Calculated properties

Task: estimate the DFT-PBEsol result for RuPS (P21/c).
Answer: electron band mass 1.27 m0

Q: What does DFT-PBEsol give for CsRbC2N2 (Pm) (1 + 1 superlattice)?
A: The electron band mass is 0.76 m0.

Task: estimate the DFT-PBEsol result for CaMgSn2O6 (C2/m) (2 + 2 superlattice).
Answer: electron band mass 0.28 m0

Task: estimate the OFR2 result for Sc2VPO8 (P2/c) (2 + 2 superlattice).
Answer: electron band mass 2.09 m0

Task: estimate the optPBE-vdW result for Sn2ZnCdTe4 (P3m1) (1 + 1 superlattice).
Answer: electron band mass 0.33 m0

Q: What does DFT-PBEsol give for KRbH$_{2}$S$_{2}$O$_{6}$ (P1) (superlattice with 1/1 periodicity)?
A: The electron band mass is 1.41 m0.

Q: What does DFT-r2SCAN give for TiZrMg$_{2}$O$_{6}$ (R3) (superlattice with 1/1 periodicity) (remark: doubtful)?
A: The electron band mass is 2.43 m0.

Q: What does DFT-PBEsol give for MgSiAsP (I2$_{1}$2$_{1}$2$_{1}$) (superlattice with 1/1 periodicity)?
A: The electron band mass is 0.34 m0.

Q: What does vdW-DF2 give for CuYMgP$_{2}$ (P3m1)?
A: The electron band mass is 0.54 m0.

Q: What does DFT-r2SCAN give for KSbSTe (P21/m)?
A: The electron band mass is 0.21 m0.

Task: estimate the DFT-HSE06 result for KCuC2 (P42/mmc).
Answer: electron band mass 0.44 m0

Q: What does PBEsol+D3(BJ) give for GaIn$_{3}$Te$_{2}$S$_{2}$ (Pm)?
A: The electron band mass is 0.21 m0.

Task: estimate the SCAN result for Sn$_{2}$Mg$_{2}$SbPAs$_{2}$ (P1) (superlattice with 1/1 periodicity).
Answer: electron band mass 0.09 m0

Task: estimate the HISS result for Cs2Al2BiAsH2 (P3m1) (1 + 1 superlattice).
Answer: electron band mass 0.18 m0

Task: estimate the r2SCAN+D3(BJ)-ATM result for SnCeO$_{4}$ (P4/nmm) (superlattice with 2/2 periodicity).
Answer: electron band mass 0.34 m0

Q: What does rSCAN give for ScAgS$_{2}$ (I-42d)?
A: The electron band mass is 0.93 m0.

Q: What does DFT-r2SCAN give for HgZnCd$_{2}$S$_{4}$ (Pm) (superlattice with 1/1 periodicity)?
A: The electron band mass is 0.12 m0.

Task: estimate the MGGAC result for B2AsP (Pmc21).
Answer: electron band mass 0.30 m0

Task: estimate the DFT-r2SCAN result for BiCaSbO$_{4}$ (C2/m) (superlattice with 2/2 periodicity).
Answer: electron band mass 0.61 m0

Task: estimate the DFT-PBEsol result for Cu$_{3}$KRbCsAsP (R3m) (superlattice with 2/2 periodicity).
Answer: electron band mass 0.50 m0

Q: What does optB88-vdW give for zinc hafnium tin oxide (Zn2HfSnO6) (R3) (1 + 1 superlattice)?
A: The electron band mass is 0.30 m0.

Task: estimate the DFT-PBEsol result for SnGeSeTe (R3m) (remark: doubtful: the gap is so narrow that the bands may be inverted).
Answer: electron band mass 0.12 m0

Task: estimate the BLYP result for Mg$_{2}$GeSiN$_{4}$ (I-4).
Answer: electron band mass 0.34 m0

Task: estimate the DFT-HSE06 result for delafossite InAgO$_{2}$.
Answer: electron band mass 0.32 m0